Computed values

Ta2O5 (Pbam) by DFT-PBE (remark: doubtful: it includes the strain energy of another functional's geometry) => energy relative to the I4/mmm phase -53.86 meV atom⁻¹